DFT results

formula & symmetry & case & theory & remark & highest zone-center phonon [cm⁻¹] \\
\hline
L10 TaIr & - & uniaxial [100] strain of +1.5%, laterally clamped & r²SCAN & without LO-TO splitting & 170 \\
cubic Be$_{5}$Pt & F$\bar{4}$3m & - & r²SCAN & without LO-TO splitting & 895 \\